With r2SCAN, we obtain for FeRh4AuGa2 intermetallic [P4/mmm] (-1.5% biaxial strain parallel to (001)) a density of states within about 0.2 eV of the Fermi level of 0.562 states/eV per atom, a spin polarisation near the Fermi level of -11.03 %, a largest spin moment on one atom of 3.354 μB and an orbital moment of the most magnetic element of 0.057 μB.
With PBEsol, we obtain for Sc2In2SbTe3 [Imm2] a density of states within about 0.2 eV of the Fermi level of 0.394 states/eV per atom.